We ran DD-r2SCAN on v_O in rutile TiO2 (net magnetization 1 μB (q = +1), 2 μB (q = 0)) (remark: depends on the cell's size) and found that its offset ΔQ of the potential energy curve minima for charge states +1 and 0 is 1.86 amu^½ Å and its maximum ionic displacement between the +1 and 0 charge states is 0.09 Å. We ran rev-vdW-DF2 on loss of one H atom from adsorbed CH3CC to the surface, forming CH2CC* and H*, on Al-terminated Ni2Al3(10-11) (remark: this method missed its lab check) and found that its reaction barrier measured from the adsorbed reactant is 1.13 eV. We ran HSE06 on the F_O-v_O complex in hexagonal La2O3 (charge -3, spin 1, on the O site with 6 La at a mean 2.73 Å and the O site with 4 La at a mean 2.39 Å, about C1 symmetry, nucleus: La with 5 O at 2.35 to 3.01 Å and 1 F at 2.91 Å, with the most spin) (remark: the ground state is unsure) and found that its Voronoi atomic spin population ρ is 0.360 electrons, its spin-up minus spin-down s occupation in the atom's PAW sphere is 0.004 electrons, its local p-channel spin population (PAW-sphere projection) is 0.014 electrons, its atomic d spin population ρ_d (PAW sphere) is 0.125 electrons and its atomic f spin population ρ_f (PAW sphere) is 0.020 electrons. When the reaction AlI3* → AlI2* + I* on Al/Ir-terminated IrAl(110) precovered with 4.9 I per nm² (1.02 nm² cell) is calculated with optB88-vdW//rev-vdW-DF2 (remark: the same calculation in rev-vdW-DF2 missed its lab check on clean surfaces' barriers), the reaction barrier measured from the adsorbed reactant is 0.48 eV and the E_TS(covered) − E_TS(clean), both relative to the gas phase is 2.61 eV. We ran PBEsol on polar o-HfO2 (Pca21) with 12.5% La on the cation sublattice, 3.12% compensating vacancies on the O sublattice and sequential dopant filling of neighboring cation planes normal to the a axis (uniform P → −P switching, O through the cation planes via Pbcm, unstressed Hf28La4O62 cell) (remark: not checked against measurements; includes an atom's hop to another site) and found that its transition-state energy for polarization switching, relative to the initial polar state is 171.9 meV per formula unit, its energy difference between the reversed and initial states at fixed dopant positions is 0.0 meV per formula unit and its half the switched polarization along c is 62.1 μC cm⁻². We ran HSE06 on r2SCAN geometries on an O atom (bonded to 2 Ga and 1 Zn; 2.57 Å from the defect) at an O vacancy with two H 2.7 and 4.2 Å away (charge +2; as one H on metal and a hydroxyl; the missing O was bonded to 3 Ga; the metals nearest to the vacant site are Ga at 2.0 Å, Ga at 2.1 Å, Ga at 2.4 Å, Ga at 2.8 Å and Ga at 3.4 Å) in amorphous gallium-zinc oxide (5:1 Ga:Zn) (remark: such values missed their lab check; a learned potential made the glass) and found that its ¹⁷O QCC (C_Q) is -5.51 MHz. We ran RPBE at r2SCAN's lattice on Be on Ga's site next to F on N's site in wurtzite GaN [P63mc] (charge -1, C1 but nearly Cs symmetry, local vibrational mode: the highest of 4) (remark: may lie within the host's longitudinal optical band) and found that its wave number within the harmonic approximation is 740 cm⁻¹. We ran RPBE on r2SCAN geometries on K solute in Hf [#194] (remark: the same calculation in r2SCAN missed its lab check on differences between solutes) and found that its equilibrium vacancy-mechanism diffusion activation energy Q, measured from its lowest-energy site is 2.84 eV. We ran RPBE on diffusion of the interstitial N along the coincidence interface of NiAl(110) with N-terminated wurtzite AlN(000-1) (periodic interface cell with 8:11 surface cells, 12.4° between the lattices, AlN strain 3.7% × -2.7%) (remark: the same calculation in r2SCAN missed its lab check; an idealized interface) and found that its segregation energy referenced to the identical defect in bulk NiAl (negative values favor segregation) is -2.03 eV. When an ordered monolayer of the carboxylic acid C12H24O3 (R-COOH → RCOO* + ½ H2, R = 11-hydroxyundecyl) on clean (100) facet of TiN (2-molecule cell, 3.2 molecules/nm²) is calculated with optB88-vdW on rev-vdW-DF2 geometries (remark: this kind of calculation missed its lab check; such changes were mostly too negative; noisy by about 0.05 eV), the work function shift relative to the uncoated surface is -0.03 eV. We ran optB88-vdW//rev-vdW-DF2 on CH3 on δ-Ni2Si(100) in the b < a < c setting, Ni-terminated, precovered with CO (5.7 nm⁻²) (slab area 1.05 × 10⁻¹⁴ cm² per cell) (remark: the same calculation in rev-vdW-DF2 missed its lab check on clean surfaces) and found that its chemisorption or physisorption energy (negative if bound) is -2.04 eV and its adsorption energy difference from the bare surface (positive if weaker) is 0.07 eV. We ran r2SCAN on HSE06 geometries on the Sr_Hf-W_Hf complex in baddeleyite-type HfO2 (charge -1, spin 1/2, about C1 symmetry, nucleus: O with 1 W at 1.91 Å, 1 Hf at 2.07 Å and 1 Sr at 2.46 Å, 1.91 Å from the atom with the most spin) and found that its Voronoi atomic spin population ρ is 0.068 electrons.